Calculated properties

1. diamond cubic silicon, (Bi$_{\mathrm{Si}}$–Se$_{\mathrm{Si}}$) defect complex, charge 0, spin 1/2, about C3v symmetry, nucleus: Bi with 3 Si at 2.62 to 2.63 Å and 1 Se at 3.16 Å, part of the defect, 3.86 Å from the atom with the most spin: HSE06 (remark: probably depends on the cell's size; rough, as it's sensitive to the k-mesh; the isotropic part lacks core polarization) principal hyperfine constant A of ²⁰⁹Bi with the least absolute value 233 MHz, ²⁰⁹Bi hyperfine tensor eigenvalue middle in magnitude 233 MHz, largest-magnitude principal value of the ²⁰⁹Bi hyperfine tensor 238 MHz